crystal & space group & case & observed & functional & result \\
\hline
MnSi₄ & Im3̄m & - & - & PBEsol & net magnetization 0.2 μB/atom \\
TaRhCoCu & F-43m & - & - & HSE06 & calculated Eg 0.0 eV \\
Pb₂LaS₃ & P3̄m1 & - & - & PET-OMat-S (machine-learned potential) & K0 30 GPa \\
In₇PAs₆ & R3m & +2% axial strain in the [112̄0] direction & - & PBEsol & calculated Eg 0.0 eV \\
Be₄SO₃ & Cm & - & - & TASK & hole conductivity effective mass (directional harmonic mean) 0.475 m_0 \\
Ba₃SrLi₃AgAs₄ & Cm & - & - & r²SCAN & longitudinal sound velocity vl (polycrystalline) 4.149 km s⁻¹; transverse elastic wave velocity in the polycrystal 2.523 km s⁻¹; elastic Debye temperature θD 277.9 K \\
Ca₂LaNbO₆ & R3 & - & Ca2LaNbO6 (P21/c): static permittivity 20.6 (ceramic, at 9.4 GHz) & r²SCAN & low-frequency dielectric constant 21 \\
TaPt2 & Cmcm & -1.5% uniaxial strain along [100] & - & PBEsol & electronic density of states near the Fermi level (within about 0.2 eV) 0.427 states/eV per atom; ΔE vs. the undeformed cell 4.463 meV/atom; σ_uniaxial (tensile > 0) -6.376 GPa \\